First-principles data

With r2SCAN, we obtain for an O atom (bonded to 1 In and 2 Ga; to 2 In and 2 Ga without the defect; 3.15 Å from the defect) at an O vacancy (charge +2; the missing O was bonded to 2 In and 2 Zn; nearest metals Zn at 2.3 Å, In at 2.5 Å, Zn at 3.1 Å, Ga at 3.3 Å and In at 3.3 Å) in low-density non-crystalline InGaZnO4 (mass density 5.24 g/cm³) (remark: such values missed their lab check; a learned potential made the glass) a ¹⁷O quadrupole coupling constant (C_Q) of 3.08 MHz and an asymmetry parameter η of the electric field gradient tensor of 0.76.
With ωB97M-V//r²SCAN+rVV10, we obtain for the reaction C3H7Cl2OSi* + H2O → C3H8Cl2OSi + OH* at a full inhibitor layer of trichloro(propyl)silane (bound by Si(nPr)Cl3 + H* → SiC3H7Cl2* + HCl; 2.5 per nm²) on amorphous HfO2 with 6.7 OH per nm² (1.19 nm² cell) (remark: r2SCAN+rVV10 missed its lab check on layers' densities and losses; one patch of a glass that a learned potential made) a reaction barrier from the adsorbed state of 1.19 eV, an apparent activation energy relative to the separated reactants of 0.39 eV, a reaction energy with the products still adsorbed, referenced to the separated reactants of 0.21 eV, a reaction energy from the separated reactants to the separated products of 1.08 eV and a ΔE_des (gaseous product) of 0.87 eV.
With a mean-field microkinetic model on r²SCAN+rVV10//rev-vdW-DF2 (worse than guessing on published processes), we obtain for Ru-on-Ru(0001) thermal ALD with Ru(C5H4Et)2, O2 and H2 dosed in that order (doses: 10 Pa for 2 s then 100 Pa for 10 s then 100 Pa for 10 s, with 5 s purges) (remark: this model missed its lab check; the model has no sink for the precursor's carbon, so any that stays limits growth; self-limited growth) a net GPC (Ru, 200 °C) of 1.3 atoms/nm², a net GPC (Ru, 300 °C) of 1.3 atoms/nm² and a net GPC (Ru, 400 °C) of 1.3 atoms/nm².
With r²SCAN ΔSCF on r²SCAN+rVV10 geometries, we obtain for an F atom (in C2F4; bonded to C; one of 4 alike) of reacted C2F4 (turned into C2HF4O (with OH from the slab, on Si)) on silanol-terminated SiO2 (α-cristobalite, (101) face) with 4.9 single ≡Si–OH sites per nm² (coverage 0.61 per nm²) (remark: not checked against measurements; other products may be lower) a F 1s XPS chemical shift referenced to the F atom bonded to C in the free C2F4 molecule of -2.20 eV, an initial-state term of ΔE_B(F 1s) relative to F attached to C in C2F4 gas of -0.94 eV and a final-state contribution to the F 1s core-level shift relative to F bonded to C in gas-phase C2F4 of -1.26 eV.
With r2SCAN, we obtain for the aluminum–oxygen complex (Al(Si)–O(i)) in 4H-SiC (4H polytype, charge -1, on the Si site with 4 C at 1.88 to 1.89 Å, atom: Si with 1 O at 1.60 Å and 3 C at 1.83 to 1.84 Å, 1.6 Å from the defect) a net Bader charge on Si in the ground state of 2.85 e and a Bader charge difference Δq of Si (defective minus pristine crystal) of 0.12 e.
With a mean-field microkinetic model on rev-vdW-DF2 (worse than guessing on published processes), we obtain for thermal ALD of MoSi2 on Si-terminated hexagonal MoSi2(10-11) from MoO2Cl2, then SiHCl3, then H2 (doses: 10 Pa for 2 s then 100 Pa for 10 s then 100 Pa for 10 s, with 5 s purges) (remark: this model missed its lab check; some by-products' volatility is assumed; saturation is unsure, as dense layers rebuild the surface; etching, with solid SiO2 favoured; that may be false, as this functional puts deposition too far uphill; the cycles swing, perhaps falsely, and their mean is taken; etching may be this functional's error) a net GPC (Mo, 400 °C) of -0.30 atoms/nm² and a net GPC (Si, 400 °C) of -0.61 atoms/nm².
With rev-vdW-DF2, we obtain for an ordered monolayer of the carboxylic acid C13H26O2 (R-COOH → RCOO* + ½ H2, R = dodecyl) on clean Mo(110) (3.58 molecules per nm², 1 per cell) (remark: not checked against measurements; a carboxylate has bent over, and binds through its carbon too) a grafting energy per molecule from the vapour onto the ungrafted surface (favourable when negative) of -3.33 eV and an area-normalized reaction energy with respect to the uncoated substrate and the vapor (negative values favorable) of -11.9 eV/nm².
With HSE06-D3//r²SCAN+rVV10, we obtain for SiMe3(NMe2) adsorbed on bare Si(100), with buckled dimers (p(2×2)) (coverage 0.85 per nm², intact) (remark: the same calculation in r2SCAN+rVV10 missed its lab check) an energy of adsorption, negative when adsorption is favorable of -1.87 eV.
Calculations on B–O bond breaking in BO* to yield B* and O* on Si-terminated PtSi(011) (crystal axes b < a < c) with harmonic transition-state theory on rev-vdW-DF2 (remark: this method missed its lab check on barriers; the surface itself rearranges) yield a lg(k_rev/s⁻¹) at 300 °C, site-normalised, unit coverages of 5.9.
Calculations on the W/o-Hf0.5Zr0.5O2/W stack in short circuit ((001)-oriented Pca2_1 film, (110)-oriented metal) (8 cation planes thick, ordered alloy, bcc W strained to fit the film, abrupt single-domain model, polarization counted from cubic fluorite, with 1/2 N added for each outermost cation at its top interface, polarized toward the top interface, at the interface that the polarization points toward) with r²SCAN+rVV10 (remark: not checked against measurements) yield a number of contacts per unit area between film Hf and electrode W atoms of 15.1 per nm², a minimum d(Hf–W) across the interface (film Hf, electrode W) of 2.87 Å, an interatomic distance averaged over Hf(film)···W(electrode) contacts of 3.39 Å, a number of contacts per unit area between film Zr and electrode W atoms of 16.4 per nm², a minimum d(Zr–W) across the interface (film Zr, electrode W) of 2.89 Å and an interatomic distance averaged over Zr(film)···W(electrode) contacts of 3.36 Å.
With PBEsol on r²SCAN geometries, we obtain for the ISF lying in the (111) plane of gallium phosphide (GaP) [#216] (under 3% compressive strain along the plane's normal, counting the work against that constant stress) an electron potential energy discontinuity at the fault, positive if higher on the cation-face side of -0.015 eV.
With r2SCAN, we obtain for N on O's site in amorphous In2O3 (at an O site originally bonded to In at 2.12 Å, In at 2.13 Å, In at 2.26 Å, In at 2.36 Å) (remark: a learned potential made the glass; not checked against measurements, and a related check on crystals missed; one site in one model) a trap level E_t − E_v (+1/-1) of 0.61 eV.
Calculations on a surface W atom (bonded to 10 W, and to 2 C and Ru of the adsorbate; 0.1 Å below the adsorbate-free surface's top heavy atom) beside intact adsorbed tricarbonyl(2,3-dimethylbutadiene)ruthenium on clean W(110) (coverage 0.88 per nm²) with PBEsol ΔSCF on r²SCAN+rVV10 geometries (remark: its lab check passed, but had no case like this; at best metastable, as a reacted form is lower) yield a W 4f7/2 core-level binding energy relative to E_F (calibrated against one experimental peak) of 30.94 eV and a W 4f7/2 core-level shift with respect to the substrate line of -0.45 eV.
Calculations on lithium rhodium hydride (Li4RhH4) [#87] (r2SCAN structure) with HSE06 + Boltzmann transport with a constant relaxation time (remark: the same calculation in r2SCAN missed its lab check on Hall coefficients for a constant mean free path; a component's sign depends on the scattering that is assumed) yield a weak-field ordinary Hall coefficient at 295 K with the magnetic field along the a axis of 0.352 ×10⁻¹⁰ m³/C, a normal Hall coefficient at 295 K in a weak magnetic field parallel to c (negative for n-type conduction) of -8.19 ×10⁻¹⁰ m³/C and an orientationally averaged weak-field ordinary Hall coefficient at 295 K of -2.50 ×10⁻¹⁰ m³/C.
Calculations on an O atom (neighbours Zn at 2.02 Å (which has 5 O), In at 2.12 Å (5 O), In at 2.19 Å (6 O), In at 2.23 Å (6 O); 2.54 Å from the defect) at an O vacancy (charge 0; the missing O was bonded to 4 In; nearest metals In at 1.7 Å, In at 2.3 Å, In at 2.6 Å, In at 2.7 Å and Ga at 3.4 Å) in amorphous phase of In-Ga-Zn-O with 10:1:1 cation stoichiometry with r²SCAN with half a core hole (remark: such values missed their lab check; a learned potential made the glass; it may ionize in a larger cell) yield an O K-edge absorption onset shift relative to the same atom without the defect of -0.48 eV and an O K-edge NEXAFS centroid shift referenced to the same atom without the defect of -0.41 eV.
With transition-state theory on rev-vdW-DF2//r²SCAN+rVV10, we obtain for MoO2Cl2 adsorbed on a full inhibitor layer of hexanethiol (bound by HexSH → C6H13S* + ½ H2; 5.6 per nm²), less one molecule per cell, on pristine TiN(100) (1.78 nm² cell) (remark: not checked against measurements; with estimated vibrations) an Arrhenius E_a for molecular desorption at 400 °C of 2.61 eV, a log10(k_des/s⁻¹) for molecular desorption at 250 °C of -6.1, a log10(k_des/s⁻¹) for molecular desorption at 400 °C of -0.5 and a log10(k_des/s⁻¹) for molecular desorption at 550 °C of 3.1.
With a mean-field microkinetic model on rev-vdW-DF2 (worse than guessing on published processes), we obtain for plasma-free ALD of Ir metal on Ir(111) by successive pulses of IrH(CO)4, O3 and H2 (doses: 10 Pa for 2 s then 100 Pa for 10 s then 100 Pa for 10 s, with 5 s purges) (remark: this model missed its lab check; the model has no sink for the precursor's carbon, so any that stays limits growth; no sign that the precursor is stable; saturation is unsure, as dense layers rebuild the surface; the film may be impure) an ALD process window, max. temperature (50–400 °C scanned) of 75 °C.
Calculations on the W monomer on Cu(111) with a quarter of the first-layer atoms replaced by In with r²SCAN+rVV10 (remark: the adatom is metastable, as it's lower once it enters or rearranges the surface; functionals disagree on its spin; the added element's arrangement is assumed) yield a minimum adatom–Cu distance in the ground-state adsorption geometry of 2.48 Å, a height above the topmost atom of the clean surface at the most stable adsorption site of 1.11 Å, a net atomic charge from Bader analysis at the most stable site of 0.16 e and an absolute value of the Hirshfeld-projected spin moment on the adatom, most stable site of 2.66 Bohr magnetons.
With PBE0-D3(BJ), we obtain for gaseous Ru(PF3)5 a shortest Ru-P coordination bond length, central Ru to ligand P of 2.220 Å, a length of the longest bond between the Ru center and a ligand P atom of 2.235 Å, an IAO atomic charge at the Ru center of -0.30 e and a Bader charge on the central Ru of -0.12 e.
Calculations on the gas-phase reaction MgCpBr → MgCp + Br with r²SCAN-D4//PBE0-D3(BJ) (remark: not checked against measurements) yield a BDE_298 of 412.0 kJ/mol.
With transition-state theory on rev-vdW-DF2//r²SCAN+rVV10, we obtain for the reaction [C4H8O]* + Mo(CO)6 → [C4H8O]Mo(CO)5* + CO at a full inhibitor layer of butanal (bound by butanal → C4H8O*; 0.9 per nm²) on a-Si3N4 surface bearing 4.3 NH2 groups and 4.3 NH groups per nm² (1.16 nm² cell, gas at 10 Pa) (remark: not checked against measurements; a higher saddle may lie on the way; from a constrained structure, not a true saddle; its edge-sharing tetrahedra may be unusually reactive; one patch of a glass that a learned potential made; the slab has a lower form; with estimated vibrations) a log10 of the rate constant from the adsorbed state in s⁻¹ at 250 °C of -11.1.